Calculations on an N atom (in C2H10HfN3; bonded to 2 H and Hf; one of 2 alike) of the adsorbed product of the step N-Hf(NH2)(NMe2)2* + NH3 → N-Hf(NH2)2(NMe2)* + HNMe2 (earlier: Hf(NMe2)4 binds at N-H and loses NMe2 as HNMe2, then NH3 replaces the grafted group's NMe2 with NH2, releasing HNMe2) on (0001) face of beta-Si3N4 bearing 6.0 NH2 and 6.0 NH species per square nanometre (areal coverage of 0.67 per square nanometer) with PBEsol ΔSCF on r²SCAN+rVV10 geometries (remark: its lab check passed, but had no case like this; the product may have lower forms) yield a core-level N 1s binding energy (from the vacuum level of the adsorbate-free surface, calibrated to one measured line) of 401.09 eV and a core-level N 1s binding-energy shift (relative to the substrate's own line) of 0.54 eV.